First-principles data

Within HSE06, TiMo$_{5}$ (space group Cmmm, No. 65) (on the lattice of VMo5) (remark: without LO-TO splitting) is found to have a highest optical phonon frequency at Γ of 313 cm⁻¹.